Calculated properties

r2SCAN+rVV10 gives monoclinic KGe₅As₅P₂ in #14 a mass density of 4.10 g cm⁻³, an energy above the convex hull of competing phases of 19 meV atom⁻¹ and a crystal binding energy relative to isolated atoms of 3.51 eV atom⁻¹.

r2SCAN+rVV10 gives orthorhombic K₂Sb₃ in #69 a computed band gap Eg of 0.00 eV.